Computed values

gas-phase reaction AlH2(EtCp) → AlH2(CH3) + cyclo[C(CH2)CHCHCHCH] by optB88-vdW//PBE0-D3(BJ) (remark: not checked against measurements) => ΔrH(298 K) 138.7 kJ/mol
non-crystalline In–Ga–Zn oxide with [In]:[Ga]:[Zn] = 1:3:6, Ga atom (neighbours O at 1.82, 1.83 and 1.91 Å; H at 1.60 Å; nearest metal Zn at 2.97 Å; 1.6 Å from the defect) at interstitial H (charge -1; as H on metal; nearest metals Ga at 1.6 Å, Zn at 2.0 Å, Zn at 2.1 Å, Zn at 3.2 Å and Zn at 3.3 Å) by r²SCAN (remark: such values missed their lab check; a learned potential made the glass; usually not the lowest form at this charge) => NQCC C_Q for Ga-71 16.3 MHz, EFG asymmetry parameter η 0.62
SiBr2⁺ + Cl + 2e⁻ channel in electron ionization of gaseous SiClBr2 by ωB97M-V//ωB97X-D3(BJ) (remark: not checked against measurements) => thermochemical onset at 0 K 12.03 eV
gas-phase dissociative ionization e⁻ + MoCl4(PMe3) → MoCl4⁺ + PMe3 + 2 e⁻ by PBE0-D3(BJ)//ωB97X-D3(BJ) (remark: not checked against measurements) => thermochemical onset at 0 K 10.33 eV
bare (010) surface of NiSi (space group Pnma, b < a and b < c), C atom (bonded to O and Mo, and to Ni of the surface) of intact adsorbed Mo(CO)6, surface coverage 0.89 nm⁻² by PBEsol ΔSCF on r2SCAN+rVV10 geometries (remark: its lab check passed, but had no case like this; the thin slab distorts; the surface is metastable, as it has a lower form; at best metastable, as a reacted form is lower; a bond of the surface opens) => Fermi-referenced C 1s XPS binding energy calibrated to a single measured peak 285.48 eV
gas-phase protolysis MoCp(CO)2(NO) + HCOOH → Mo(HCOO)(CO)2(NO) + CpH by ωB97M-V//ωB97X-D3(BJ) (remark: this method missed its lab check on transition metals' reaction enthalpies) => ΔrH(298 K) 95.0 kJ/mol, ΔGr at 1 bar and 100 °C 91.4 kJ/mol, ΔGr at 1 bar and 200 °C 90.3 kJ/mol, ΔGr at 1 bar and 300 °C 89.3 kJ/mol, ΔGr at 1 bar and 400 °C 88.3 kJ/mol
AlCl(NH3)⁺ + Cl + 2e⁻ channel in electron ionization of gaseous AlCl2(NH3) by B2GP-PLYP-D3(BJ)//ωB97X-D3(BJ) (remark: not checked against measurements) => thermochemical onset at 0 K 10.86 eV
the aqueous cleavage of the Ta-O bond of TaO(OH)2-OTaO(OH)2 (a cluster model of Ta2O5) by H2PO4⁻, 3 further explicit waters, etchant at 1 mol/L, an alternative to the lowest path found, a path on which the metal first binds the new group by PBE0-D3(BJ)/SMD//B3LYP-D4 (remark: this method missed its lab check; rough, as a constrained structure stands in for a saddle; the metal has fewer neighbors than in many solids, so may react far more easily than its film; the metal may hold too few waters; ωB97M-V's barriers on metals are below measured ones; forms with a further bridge, which can be much lower, were left out) => overall free-energy barrier ΔG‡ (25 °C, largest climb from the reactants or any earlier minimum) 59.7 kJ/mol
InGaZnO4 (amorphous, low density, 5.24 g/cm³), O atom (bonded to 2 In, 1 Ga and 1 Zn; 2.68 Å from the defect) at an O vacancy holding one H (charge -1; as H on metal; the missing O was bonded to 2 In, 1 Ga and 1 Zn; nearest metals Zn at 1.8 Å, Ga at 1.9 Å, In at 2.0 Å, In at 2.6 Å and In at 3.8 Å) by r²SCAN (remark: such values missed their lab check; a learned potential made the glass; it may ionize in a larger cell; metals trap two of the electrons, and in HSE06 such forms are almost never as stable as charge +1) => ¹⁷O quadrupole coupling C_Q (eQV_zz/h) 3.00 MHz, EFG asymmetry parameter η 0.38
gas-phase reaction Mg(OiPr)2 + NH3 → Mg(NH2)(OiPr) + iPrOH by r2SCAN-D4//PBE0-D3(BJ) (remark: not checked against measurements) => ΔH_rxn at 298 K 61.8 kJ/mol
BCl3 adsorbate on dimerized Si0.5Ge0.5(100), 2×1 reconstruction, every dimer atom carrying exactly one Cl, intact molecule, surface coverage 0.82 nm^-2 by r2SCAN+rVV10 (remark: one random arrangement of the alloy) => E_def,surf 0.00 eV, deformation energy of the adsorbate 0.00 eV, interaction energy of the deformed adsorbate and surface -0.26 eV, nonlocal correlation contribution to the adsorption energy (dispersion) -0.18 eV, adsorption-induced change in zero-point energy 0.01 eV, highest harmonic wavenumber of the adsorbate 946 cm⁻¹
sinoite (disilicon dinitride oxide), silicon vacancy next to an oxygen vacancy, charge -3, spin 1/2, about C1 symmetry, nucleus: O with 2 Si at 1.63 Å, 3.75 Å from the atom with the most spin by DD-PBE0 on HSE06 geometries => isotropic ¹⁷O hyperfine constant A_iso -4.22 MHz, ¹⁷O dipolar hyperfine coupling T (A∥ = a_iso + 2T) -0.33 MHz, ¹⁷O quadrupole coupling constant -5.53 MHz, atomic spin population (Voronoi partitioning) 0.002 electrons
c-elemental silicon, tungsten in an interstitial position by DD-RSH-CAM => minimum W–Si interatomic distance in charge state +1 2.41 angstrom, minimum W–Si interatomic distance in charge state 0 2.41 angstrom
the aqueous cleavage of the Si-H bond of Si(SiH3)3-H (a cluster model of silicon) by NH3, 3 further explicit waters, etchant at 1 mol/L, direct path with no adduct by PBE0-D3(BJ)/SMD//B3LYP-D4 (remark: this method missed its lab check; the change with temperature is unreliable) => log10 of the Eyring rate constant per bond (s⁻¹) at 80 °C and 1 M etchant -11.4
gaseous PMe2(NHtBu), name: (tert-butylamino)dimethylphosphine by PBE0-D3(BJ)//ωB97X-D3(BJ) (remark: not checked against measurements) => vertical ionization energy 8.22 eV, first adiabatic ionization energy 7.00 eV
gas-phase reaction V(NEtMe)4 → VH(NEtMe)3 + MeN=CHMe by PBE0-D3(BJ) (remark: not checked against measurements) => enthalpy of activation at 298 K (one step) 203.9 kJ/mol, single-step entropy of the transition state relative to the reactants at 298 K and 1 bar -19 J/(mol K)